We ran HSE06 ΔSCF on a Hf atom (bonded to 8 O at 2.10 to 2.42 Å; 4.6 Å from the defect's centre; 2.0 Å into the amorphous HfO2 from the interface) at interstitial O (charge +2; 5.4 Å into the amorphous HfO2 from the interface) in a stack of amorphous HfO2 on amorphous SiO2 (remark: atoms' shifts narrowly missed their lab check; one small model of the interface; includes a wider rearrangement of the stack; the frozen core made Hf's shifts 21% too large in test molecules) and found that its core-level Hf 4f binding-energy shift (relative to the same atom without the defect) is 0.13 eV.
When a Hf atom (bonded to 5 O at 1.96 to 2.32 Å and 1 Zr at 3.63 Å; 2.1 Å from the defect's centre; 0.9 Å into the amorphous Hf0.5Zr0.5O2 from the interface) at an O vacancy (charge 0; 2.7 Å into the amorphous Hf0.5Zr0.5O2 from the interface) in a stack of bilayer of a-Hf<sub>0.5</sub>Zr<sub>0.5</sub>O<sub>2</sub> on top of a-SiO<sub>2</sub> is calculated with PBEsol ΔSCF on HSE06 geometries (remark: atoms' shifts narrowly missed their lab check; one small model of the interface; the frozen core made Hf's shifts 21% too large in test molecules), the core-level Hf 4f binding-energy shift (relative to the same atom without the defect) is -0.63 eV, the initial-state part of the Hf 4f shift (relative to the same atom without the defect) is -0.11 eV and the final-state (screening) part of the Hf 4f shift (relative to the same atom without the defect) is -0.52 eV.